{"formula": "AlB₃N₄", "sg": "Pmm2", "case": "at 4 GPa", "xc": "GFN1-xTB (tight binding)", "average electron effective mass [m_e]": 1.08}
{"formula": "AuNaF₄", "sg": "I4/mcm", "xc": "DFT-PBE", "remark": "doubtful", "average electron effective mass [m_e]": 2.51}
{"formula": "WMo3S8", "sg": "P-6m2", "xc": "rVV10", "average electron effective mass [m_e]": 0.68}
{"formula": "Ti₂N₂O", "sg": "Cmc2₁", "case": "+1.5% (010) biaxial strain, out-of-plane dimension fixed", "xc": "GLLB-SC", "remark": "doubtful: the k-points may have missed a band edge, or a crossing of bands", "average electron effective mass [m_e]": 1.10}
{"formula": "PbGeS₂", "sg": "Pmc2₁", "case": "uniaxial [100] strain of -0.5%", "xc": "optB88-vdW", "average electron effective mass [m_e]": 0.61}
{"formula": "W₂ZnCdO₈", "sg": "P2", "case": "under biaxial strain of -2% in the (001) plane", "xc": "vdW-DF-cx", "average electron effective mass [m_e]": 2.18}
{"formula": "AlInScN₃", "sg": "I4mm", "xc": "DFT-PBE", "remark": "doubtful", "average electron effective mass [m_e]": 0.33}
{"formula": "RbCsGe₂Br₆", "sg": "Pm", "xc": "DFT (r2SCAN)", "average electron effective mass [m_e]": 0.63}
{"formula": "Na₃AsS₃", "sg": "R3c", "xc": "DFT-PBEsol", "average electron effective mass [m_e]": 1.04}
{"formula": "KAsCO", "sg": "R3m", "xc": "DFT-PBEsol", "average electron effective mass [m_e]": 0.67}
{"formula": "PbSnHf2O6", "sg": "P4/mmm", "xc": "DFT-PBE", "remark": "doubtful", "average electron effective mass [m_e]": 0.26}
{"formula": "MgSiO3", "sg": "Pbcn", "case": "+1.2% biaxial strain in the (001) plane", "xc": "DFT (LDA)", "average electron effective mass [m_e]": 0.43}